First-principles data

IrSbBr₆ (C2), 193Ir Mössbauer effect by r2SCAN+rVV10 → electric quadrupole splitting at the iridium nucleus 0.30 mm/s, zz component of the Ir electric-field-gradient tensor in its principal axis system 1.76 ×10²¹ V/m², Ir quadrupolar asymmetry parameter ηQ 0.75
Hf3Ir2PdAl3 (P-62m), 193Ir Mössbauer spectrum by r2SCAN → electric quadrupole splitting at the iridium nucleus 7.01 mm/s, zz component of the Ir electric-field-gradient tensor in its principal axis system 45.5 ×10²¹ V/m², Ir quadrupolar asymmetry parameter ηQ 0.00
Rb₃AuSe₂ (R-3c), 197Au Mössbauer effect by r2SCAN+rVV10 → electric quadrupole splitting at the gold nucleus -5.72 mm/s, zz component of the Au electric-field-gradient tensor in its principal axis system -53.9 ×10²¹ V/m², Au quadrupolar asymmetry parameter ηQ 0.00
Ca2IrO4 (P-62m), 193Ir Mössbauer spectrum by r2SCAN → electric quadrupole splitting at the iridium nucleus -1.93 mm/s, zz component of the Ir electric-field-gradient tensor in its principal axis system -12.0 ×10²¹ V/m²
LaIr₄In₆ (I-42m), 193Ir Mössbauer effect by r2SCAN → electric quadrupole splitting at the iridium nucleus 3.12 mm/s, zz component of the Ir electric-field-gradient tensor in its principal axis system 20.1 ×10²¹ V/m², Ir quadrupolar asymmetry parameter ηQ 0.18
MgRh2Ir (Imm2), 193Ir Mössbauer spectrum by r2SCAN → electric quadrupole splitting at the iridium nucleus 0.53 mm/s, zz component of the Ir electric-field-gradient tensor in its principal axis system 3.20 ×10²¹ V/m², Ir quadrupolar asymmetry parameter ηQ 0.68
Y₂IrGa (P4/mmm), 193Ir Mössbauer effect by r2SCAN → electric quadrupole splitting at the iridium nucleus 0.91 mm/s, zz component of the Ir electric-field-gradient tensor in its principal axis system 5.89 ×10²¹ V/m², Ir quadrupolar asymmetry parameter ηQ 0.00
Sc₃AuZn₂ (P4/mmm), 197Au Mössbauer effect by r2SCAN → electric quadrupole splitting at the gold nucleus -1.03 mm/s, zz component of the Au electric-field-gradient tensor in its principal axis system -9.74 ×10²¹ V/m², Au quadrupolar asymmetry parameter ηQ 0.00
ZrNiIrZn (I-4m2), 193Ir Mössbauer effect by r2SCAN → electric quadrupole splitting at the iridium nucleus 0.36 mm/s, zz component of the Ir electric-field-gradient tensor in its principal axis system 2.33 ×10²¹ V/m², Ir quadrupolar asymmetry parameter ηQ 0.00
Ca4MgAu (F-43m), 197Au Mössbauer spectrum by r2SCAN → electric quadrupole splitting at the gold nucleus 1.77 mm/s, zz component of the Au electric-field-gradient tensor in its principal axis system 16.7 ×10²¹ V/m², Au quadrupolar asymmetry parameter ηQ 0.00
Y₂IrZn (P2₁/m), 193Ir Mössbauer effect by r2SCAN → electric quadrupole splitting at the iridium nucleus 2.66 mm/s, zz component of the Ir electric-field-gradient tensor in its principal axis system 16.2 ×10²¹ V/m², Ir quadrupolar asymmetry parameter ηQ 0.63
Sr₃Rh₂Au₂Ge₄ (Immm), 197Au Mössbauer effect by r2SCAN → electric quadrupole splitting at the gold nucleus 4.24 mm/s, zz component of the Au electric-field-gradient tensor in its principal axis system 39.9 ×10²¹ V/m², Au quadrupolar asymmetry parameter ηQ 0.10
HfIrAuZn (I-4m2), 197Au Mössbauer effect by r2SCAN → electric quadrupole splitting at the gold nucleus 0.57 mm/s, zz component of the Au electric-field-gradient tensor in its principal axis system 5.37 ×10²¹ V/m², Au quadrupolar asymmetry parameter ηQ 0.00
AuZn₈ (I4/mmm), 197Au Mössbauer effect by r2SCAN → electric quadrupole splitting at the gold nucleus 0.18 mm/s, zz component of the Au electric-field-gradient tensor in its principal axis system 1.73 ×10²¹ V/m², Au quadrupolar asymmetry parameter ηQ 0.00
YAgAu2 (Pmmn), 197Au Mössbauer spectrum by r2SCAN → electric quadrupole splitting at the gold nucleus 0.40 mm/s, zz component of the Au electric-field-gradient tensor in its principal axis system 3.72 ×10²¹ V/m², Au quadrupolar asymmetry parameter ηQ 0.27
SrAuF6 (P-1), 197Au Mössbauer spectrum by r2SCAN → electric quadrupole splitting at the gold nucleus -2.38 mm/s, zz component of the Au electric-field-gradient tensor in its principal axis system -22.3 ×10²¹ V/m², Au quadrupolar asymmetry parameter ηQ 0.19